Calculations on MgPbSSe (P4/mmm) (on the lattice of MgCdSSe) with PBEsol yield a lowest optical-branch frequency at the BZ center (negative for an imaginary mode) of 68.36 cm⁻¹. Calculations on Zn3Se2Te (P3m1) with Stillinger-Weber (force field) yield a Hill shear modulus of 32.40 GPa, an isotropic Young's modulus in the Voigt–Reuss–Hill (VRH) scheme of 85.30 GPa, an elastic stiffness coefficient c11 of 140.8 GPa, an elastic stiffness coefficient c12 of 65.50 GPa, an elastic stiffness coefficient c13 of 46.76 GPa and an elastic stiffness coefficient c33 of 107.9 GPa.